According to ωB97M-V//ωB97X-D3(BJ), the gas-phase dissociation cyclohexene⁺ → C6H9 (SMILES [CH]1C=CCCC1) + H⁺ (remark: not checked against measurements) has a dissociation energy at 0 K of 8.35 eV.

According to ωB97M-V//ωB97X-D3(BJ), the gas-phase dissociation Te(iPr)⁻ → Te⁻ + iPr (remark: not checked against measurements) has a dissociation energy at 0 K of 1.88 eV.

According to ωB97M-V//ωB97X-D3(BJ), the unimolecular decomposition TaOBr₂⁻ → Br + TaOBr⁻ in vacuum (remark: not checked against measurements; includes a large, rough spin-orbit shift) has a dissociation energy at 0 K of 4.56 eV.

At the ωB97M-V//ωB97X-D3(BJ) level, the gas-phase dissociation LaMe3⁺ → LaMe2⁺ + CH3 (remark: not checked against measurements) shows a dissociation energy at 0 K of 0.61 eV.

At the ωB97M-V//ωB97X-D3(BJ) level, the gas-phase dissociation RhCl(PF3)2⁻ → Rh(PF3)2 + Cl⁻ (remark: not checked against measurements) shows a dissociation energy at 0 K of 2.66 eV.

At the ωB97M-V//ωB97X-D3(BJ) level, the gas-phase reaction BCl(NH₂)⁻ → B(NH₂) + Cl⁻ (remark: not checked against measurements) shows a dissociation energy at 0 K of 0.79 eV.

According to ωB97M-V//ωB97X-D3(BJ), the gas-phase dissociation SnF4(NMe3)⁻ → SnF3(NMe3)⁻ (as loosely held pieces) + F (remark: not checked against measurements) has a dissociation energy at 0 K of 3.00 eV.

At the ωB97M-V//ωB97X-D3(BJ) level, the unimolecular decomposition AsH₂(OH)⁻ → H + AsH(OH)⁻ in vacuum (remark: not checked against measurements; more diffuse functions might bind the anion more; the ion is at best metastable) shows a dissociation energy at 0 K of 1.53 eV.